Computed values

With transition-state theory on rev-vdW-DF2//r²SCAN+rVV10, we obtain for TiBr4 adsorbed on a full inhibitor layer of butanethiol (bound by BuSH → C4H9S* + ½ H2; 6.1 per nm²), less one molecule per cell, on clean Cu(111) (at a gas pressure of 10 Pa, in a 1.48 nm² simulation cell) (remark: not checked against measurements; with estimated vibrations) a log10 θ$_{eq}$ of the intact molecule at 400 °C, neglecting reactions of -8.5.

Calculations on Mo(CO)6 adsorbed on a full inhibitor layer of 3-hexyne (bound by hexyne → C6H9* + ½ H2; 3.3 per nm²), less one molecule per cell, on clean Mo(110) (at a gas pressure of 10 Pa, in a 1.54 nm² simulation cell) with transition-state theory on rev-vdW-DF2//r²SCAN+rVV10 (remark: not checked against measurements; with estimated vibrations) yield a log10 θ$_{eq}$ of the intact molecule at 250 °C, neglecting reactions of -12.1.

Calculations on bis(ethylcyclopentadienyl)ruthenium adsorbed on a full inhibitor layer of (3-aminopropyl)triethoxysilane (bound by APTES → SiC9H22NO3* + ½ H2; 1.3 per nm²), less one molecule per cell, on clean Ru(0001) (at a gas pressure of 10 Pa, in a 1.57 nm² simulation cell) with transition-state theory on r²SCAN+rVV10 (remark: not checked against measurements; with estimated vibrations) yield a log10 θ$_{eq}$ of the intact molecule at 250 °C, neglecting reactions of 0.0.

With transition-state theory on optB88-vdW//r²SCAN+rVV10, we obtain for H2 adsorbed on non-crystalline Ta$_2$O$_5$ (OH coverage 4.7 nm⁻²) carrying the adduct of O-H* + Ru(cymene)(chd) → O-Ru(cymene)(chd·H)* (at a gas pressure of 10 Pa, in a 1.27 nm² simulation cell) (remark: not checked against measurements; one patch of a glass that a learned potential made; the slab has a lower form) a log10 θ$_{eq}$ of the intact molecule at 250 °C, neglecting reactions of -7.6.

Calculations on H2 adsorbed on a full inhibitor layer of acetic acid (bound by AcOH → C2H3O2* + ½ H2; 5.2 per nm²) on uncovered cubic TaN(100) in a distorted form (at a gas pressure of 10 Pa, in a 1.54 nm² simulation cell) with transition-state theory on rev-vdW-DF2//r²SCAN+rVV10 (remark: r2SCAN+rVV10 missed its lab check on layers' densities and losses; the ideal slab's distortion is peculiar to this cell) yield a log10 θ$_{eq}$ of the intact molecule at 250 °C, neglecting reactions of -9.0.

Calculations on methoxo(methyl)bis(methylcyclopentadienyl)hafnium adsorbed on clean NiAl(110) (at a gas pressure of 10 Pa, in a 0.92 nm² simulation cell) with transition-state theory on optB88-vdW//r²SCAN+rVV10 (remark: not checked against measurements) yield a log10 θ$_{eq}$ of the intact molecule at 250 °C, neglecting reactions of -4.3.

With transition-state theory on rev-vdW-DF2//r²SCAN+rVV10, we obtain for MoF6 adsorbed on a full inhibitor layer of butanethiol (bound by BuSH → C4H9S* + ½ H2; 6.1 per nm²) on clean W(110) (at a gas pressure of 10 Pa, in a 1.48 nm² simulation cell) (remark: not checked against measurements; each molecule is taken to wait as the bound ion; the adsorbed precursor is ionized, so this holds only at about one per cell; with estimated vibrations) a log10 θ$_{eq}$ of the intact molecule at 400 °C, neglecting reactions of -2.2.

Calculations on tricarbonyl(trimethylenemethane)ruthenium adsorbed on clean a-Al$_2$O$_3$ surface (at a gas pressure of 10 Pa, in a 1.11 nm² simulation cell) with transition-state theory on ωB97M-V//r²SCAN+rVV10 (remark: not checked against measurements; one patch of a glass that a learned potential made; the adsorbed molecule has a nearly broken bond) yield a log10 θ$_{eq}$ of the intact molecule at 250 °C, neglecting reactions of -1.8.

Calculations on H2O adsorbed on a full inhibitor layer of trimethoxy(propyl)silane (bound by Si(nPr)(OMe)3 + H* → SiC5H13O2* + CH4O; 2.0 per nm²) on W native oxide, modeled as a-WO$_3$ with 4.1 OH/nm² (at a gas pressure of 10 Pa, in a 1.46 nm² simulation cell) with transition-state theory on optB88-vdW//r²SCAN+rVV10 (remark: r2SCAN+rVV10 missed its lab check on layers' densities and losses; one patch of a glass that a learned potential made) yield a log10 θ$_{eq}$ of the intact molecule at 250 °C, neglecting reactions of -7.9.

With transition-state theory on ωB97M-V//r²SCAN+rVV10, we obtain for HfCl4 adsorbed on a full inhibitor layer of (dimethylamino)dimethyl(octyl)silane (bound by SiMe2(nOct)(NMe2) + H* → SiC10H23* + C2H7N; 2.8 per nm²) on amorphous SiO$_2$ with 4.1 OH/nm² (at a gas pressure of 10 Pa, in a 1.45 nm² simulation cell) (remark: not checked against measurements; one patch of a glass that a learned potential made; the slab has a lower form; with estimated vibrations) a log10 θ$_{eq}$ of the intact molecule at 250 °C, neglecting reactions of -6.3.

Calculations on H2 adsorbed on wurtzite CoO(0001) with 5.7 bridging OH per nm² (a model of cobalt's native oxide), carrying the product of Mo(CO)6 → Mo(CO)5* + CO (1.40 nm² cell, gas at 10 Pa) with transition-state theory on HSE06-D3(BJ)//r²SCAN+rVV10 (remark: not checked against measurements) yield a log10 θ$_{eq}$ of the intact molecule at 250 °C, neglecting reactions of -7.4.

Calculations on tetrakis(dimethylamido)hafnium adsorbed on a full inhibitor layer of phenylphosphonic acid (bound by PhPO3H2 + OH* → PC6H5O3* + H* + H2O; 3.3 per nm²) on amorphous HfO$_2$ with 6.7 OH/nm² (at a gas pressure of 10 Pa, in a 1.19 nm² simulation cell) with transition-state theory on ωB97M-V//r²SCAN+rVV10 (remark: not checked against measurements; one patch of a glass that a learned potential made; with estimated vibrations) yield a log10 θ$_{eq}$ of the intact molecule at 250 °C, neglecting reactions of -4.8.